DFT results

When V2AlC MAX phase [P63/mmc] is calculated with RPBE + Boltzmann transport (remark: the same calculation in r2SCAN missed its lab check), the ρ_ph along the a axis at 673 K is 37.8 uOhm cm, the ρ_ph along the c axis at 673 K is 136 uOhm cm and the phonon-limited electrical resistivity at 673 K, averaged over directions is 49.8 uOhm cm. We ran RPBE + Boltzmann transport on 9R lithium [R-3m] and found that its ρ_ph along the a axis at 673 K is 22.4 uOhm cm, its ρ_ph along the c axis at 673 K is 21.4 uOhm cm and its phonon-limited electrical resistivity at 673 K, averaged over directions is 22.0 uOhm cm. When Al5Mo [R-3c] is calculated with PBEsol + Boltzmann transport (remark: the same calculation in r2SCAN missed its lab check), the ρ_ph along the a axis at 673 K is 47.7 uOhm cm, the ρ_ph along the c axis at 673 K is 47.1 uOhm cm and the phonon-limited electrical resistivity at 673 K, averaged over directions is 47.5 uOhm cm. We ran RPBE + Boltzmann transport on the Y-Pd compound YPd [Cmcm] (remark: the same calculation in r2SCAN missed its lab check) and found that its ρ_ph along the a axis at 673 K is 35.8 uOhm cm, its ρ_ph along the b axis at 673 K is 58.5 uOhm cm, its ρ_ph along the c axis at 673 K is 24.6 uOhm cm and its phonon-limited electrical resistivity at 673 K, averaged over directions is 35.0 uOhm cm. When the Pd-Cd compound PdCd [P4/mmm] is calculated with r²SCAN + Boltzmann transport (remark: this method missed its lab check), the ρ_ph along the a axis at 673 K is 10.1 uOhm cm, the ρ_ph along the c axis at 673 K is 5.20 uOhm cm and the phonon-limited electrical resistivity at 673 K, averaged over directions is 7.68 uOhm cm. When C54-titanium disilicide (with a the shortest axis and c the longest) is calculated with PBEsol + Boltzmann transport (remark: the same calculation in r2SCAN missed its lab check), the ρ_ph along the a axis at 673 K is 25.1 uOhm cm, the ρ_ph along the b axis at 673 K is 28.1 uOhm cm, the ρ_ph along the c axis at 673 K is 28.7 uOhm cm and the phonon-limited electrical resistivity at 673 K, averaged over directions is 27.2 uOhm cm. When Ti2InC [P63/mmc] is calculated with r²SCAN + SOC + Boltzmann transport (remark: the same calculation in r2SCAN missed its lab check), the ρ_ph along the a axis at 673 K is 23.2 uOhm cm, the ρ_ph along the c axis at 673 K is 114 uOhm cm and the phonon-limited electrical resistivity at 673 K, averaged over directions is 31.6 uOhm cm. We ran RPBE + Boltzmann transport on CuAuSn [I4/mmm] (remark: the same calculation in r2SCAN missed its lab check) and found that its ρ_ph along the a axis at 673 K is 28.4 uOhm cm, its ρ_ph along the c axis at 673 K is 40.0 uOhm cm and its phonon-limited electrical resistivity at 673 K, averaged over directions is 31.5 uOhm cm. We ran RPBE + Boltzmann transport on the Al-Ni-Sc compound Al2NiSc [Cmcm] (remark: the same calculation in r2SCAN missed its lab check) and found that its ρ_ph along the a axis at 673 K is 32.0 uOhm cm, its ρ_ph along the b axis at 673 K is 55.7 uOhm cm, its ρ_ph along the c axis at 673 K is 66.7 uOhm cm and its phonon-limited electrical resistivity at 673 K, averaged over directions is 46.7 uOhm cm. When Mo2CoB2 (molybdenum cobalt boride) [Immm] is calculated with r²SCAN + SOC + Boltzmann transport (remark: the same calculation in r2SCAN missed its lab check), the ρ_ph along the a axis at 673 K is 56.3 uOhm cm, the ρ_ph along the b axis at 673 K is 41.3 uOhm cm, the ρ_ph along the c axis at 673 K is 72.0 uOhm cm and the phonon-limited electrical resistivity at 673 K, averaged over directions is 53.7 uOhm cm. When ThCr2Si2-type YIr2Si2 is calculated with PBEsol + Boltzmann transport (remark: the same calculation in r2SCAN missed its lab check), the ρ_ph along the a axis at 673 K is 53.4 uOhm cm, the ρ_ph along the c axis at 673 K is 24.3 uOhm cm and the phonon-limited electrical resistivity at 673 K, averaged over directions is 38.2 uOhm cm. We ran r²SCAN + SOC + Boltzmann transport on the Zr-Ni-Al compound ZrNi2Al5 [I4/mmm] (remark: the same calculation in r2SCAN missed its lab check) and found that its ρ_ph along the a axis at 673 K is 27.0 uOhm cm, its ρ_ph along the c axis at 673 K is 61.8 uOhm cm and its phonon-limited electrical resistivity at 673 K, averaged over directions is 33.2 uOhm cm. We ran r²SCAN + Boltzmann transport on LuNi2Si2 (lutetium nickel silicide) [I4/mmm] (remark: this method missed its lab check) and found that its ρ_ph along the a axis at 673 K is 45.8 uOhm cm, its ρ_ph along the c axis at 673 K is 25.6 uOhm cm and its phonon-limited electrical resistivity at 673 K, averaged over directions is 36.3 uOhm cm. When hexagonal ReB2 [P63/mmc] is calculated with r²SCAN + Boltzmann transport (remark: this method missed its lab check), the ρ_ph along the a axis at 673 K is 33.8 uOhm cm, the ρ_ph along the c axis at 673 K is 8.84 uOhm cm and the phonon-limited electrical resistivity at 673 K, averaged over directions is 17.4 uOhm cm. We ran PBEsol + Boltzmann transport on copper disulfide [Pnnm] (remark: the same calculation in r2SCAN missed its lab check) and found that its ρ_ph along the a axis at 673 K is 36.7 uOhm cm, its ρ_ph along the b axis at 673 K is 55.8 uOhm cm, its ρ_ph along the c axis at 673 K is 51.1 uOhm cm and its phonon-limited electrical resistivity at 673 K, averaged over directions is 46.3 uOhm cm. When MnP-type palladium monosilicide [Pnma] is calculated with r²SCAN + Boltzmann transport (remark: this method missed its lab check), the ρ_ph along the a axis at 673 K is 29.4 uOhm cm, the ρ_ph along the b axis at 673 K is 40.6 uOhm cm, the ρ_ph along the c axis at 673 K is 38.8 uOhm cm and the phonon-limited electrical resistivity at 673 K, averaged over directions is 35.6 uOhm cm.